DFT results

PBEsol predicts that S₄SbSr (P-1) ((001) in-plane biaxial strain of -1.5%) has an orientationally averaged effective hole mass (harmonic average) of 0.911 m_e, a strain energy per atom of 1.972 meV atom⁻¹ and an average in-plane stress (tensile positive) of -0.817 GPa.
r2SCAN predicts that MgO₄Ti₂ (Cmcm) (+3% (001) biaxial strain, out-of-plane dimension fixed) has a DOS within ~0.4 eV of EF of 0.470 states/eV per atom, a strain energy per atom of 24.91 meV atom⁻¹ and an average in-plane stress (tensile positive) of 13.14 GPa.